First-principles data

crystal  case  method  remark  result
GeH$_4$ adsorption on fluorinated rutile-phase TiO$_2$(110) (5.2 F_t and 5.2 F_br per nm²)  coverage 0.87 per nm², intact  r²SCAN+rVV10  the surface is metastable, as it has a lower form; at best metastable, as a reacted form is lower in r2SCAN+rVV10  deformation energy of the surface 0.00 eV; deformation energy of the adsorbate 0.00 eV; interaction energy of the deformed adsorbate and surface -0.18 eV; nonlocal dispersion term of the adsorption energy -0.13 eV; zero-point energy change on adsorption 0.03 eV; highest harmonic wavenumber of the adsorbate 2180 cm-1
CF$_2$ on clean Si(111)-(2×2) with adatoms and rest atoms  coverage 0.65 per nm², intact  r²SCAN+rVV10  the gap nearly closes, so it's sensitive to the cell and method; at best metastable, as a reacted form is lower in r2SCAN+rVV10  deformation energy of the surface 0.44 eV; deformation energy of the adsorbate 0.10 eV; interaction energy of the deformed adsorbate and surface -2.48 eV; nonlocal dispersion term of the adsorption energy -0.13 eV; zero-point energy change on adsorption 0.06 eV; highest harmonic wavenumber of the adsorbate 1218 cm-1
Si(OEt)4 adsorbed on θ-TaN(0001), with a full layer of NH in the places of the next N  coverage 1.12 per nm², intact  r²SCAN+rVV10  an idealized termination  deformation energy of the surface 0.03 eV; deformation energy of the adsorbate 0.03 eV; interaction energy of the deformed adsorbate and surface -0.96 eV; nonlocal dispersion term of the adsorption energy -0.73 eV
iPrOH adsorbed on fluorinated monoclinic ZrO2(-111), with 18.0 F per nm²  coverage 0.75 per nm², intact  r²SCAN+rVV10  the surface is metastable, as it has a lower form; a bond of the surface opens  deformation energy of the surface 0.64 eV; deformation energy of the adsorbate 0.09 eV; interaction energy of the deformed adsorbate and surface -2.19 eV; nonlocal dispersion term of the adsorption energy -0.33 eV
ethanol on bare TaC(100)  coverage 0.78 per nm², intact  r²SCAN+rVV10  -  deformation energy of the surface 0.08 eV; deformation energy of the adsorbate 0.03 eV; interaction energy of the deformed adsorbate and surface -1.16 eV; nonlocal dispersion term of the adsorption energy -0.27 eV
dicobalt hexacarbonyl tert-butylacetylene adsorbed on Ir(111), with a quarter layer of O in fcc hollows (2×2)  coverage 0.98 per nm², intact  r²SCAN+rVV10  at best metastable, as a reacted form is lower in r2SCAN+rVV10  deformation energy of the surface 0.71 eV; deformation energy of the adsorbate 3.58 eV; interaction energy of the deformed adsorbate and surface -6.10 eV; nonlocal dispersion term of the adsorption energy -1.49 eV
N2O adsorbed on bare Ni(111)  coverage 1.20 per nm², intact  r²SCAN+rVV10  at best metastable, as a reacted form is lower in r2SCAN+rVV10  deformation energy of the surface 0.24 eV; deformation energy of the adsorbate 4.07 eV; interaction energy of the deformed adsorbate and surface -5.22 eV; nonlocal dispersion term of the adsorption energy -0.28 eV; zero-point energy change on adsorption -0.03 eV; highest harmonic wavenumber of the adsorbate 1092 cm-1
MoF$_6$/Pd(111), clean surface  coverage 0.95 per nm², intact  r²SCAN+rVV10  -  deformation energy of the surface 0.01 eV; deformation energy of the adsorbate 0.19 eV; interaction energy of the deformed adsorbate and surface -1.18 eV; nonlocal dispersion term of the adsorption energy -0.36 eV
SiH2(NHtBu)2 adsorbed on fluorinated bixbyite Y2O3(111), with 3.1 bridging F per nm²  coverage 0.52 per nm², intact  r²SCAN+rVV10  -  deformation energy of the surface 0.46 eV; deformation energy of the adsorbate 1.87 eV; interaction energy of the deformed adsorbate and surface -4.46 eV; nonlocal dispersion term of the adsorption energy -0.72 eV
acetylacetone (enol) adsorbed on Ge(110), with one H on each top Ge atom  coverage 0.74 per nm², intact  r²SCAN+rVV10  -  deformation energy of the surface 0.01 eV; deformation energy of the adsorbate 0.00 eV; interaction energy of the deformed adsorbate and surface -0.41 eV; nonlocal dispersion term of the adsorption energy -0.27 eV
Ta(NtBu)(NEt2)3 adsorbed on Si0.5Ge0.5(100)-(2×1), with one Cl on each dimer atom  coverage 0.41 per nm², intact  r²SCAN+rVV10  the gap nearly closes, so it's sensitive to the cell and method; one random arrangement of the alloy  deformation energy of the surface 0.01 eV; deformation energy of the adsorbate 0.07 eV; interaction energy of the deformed adsorbate and surface -0.80 eV; nonlocal dispersion term of the adsorption energy -0.63 eV
C$_2$H$_6$/Ta(110), clean surface  coverage 0.81 per nm², intact  r²SCAN+rVV10  -  deformation energy of the surface 0.08 eV; deformation energy of the adsorbate 0.03 eV; interaction energy of the deformed adsorbate and surface -0.36 eV; nonlocal dispersion term of the adsorption energy -0.21 eV